{"formula": "SnZnO2", "sg": "P4/mmm", "xc": "MACE-MPA-0 (machine-learned potential)", "volume [Å³/atom]": 13.8}
{"formula": "Hf2TiN2", "sg": "R3m", "xc": "PBE", "formation energy [eV/atom]": -1.45}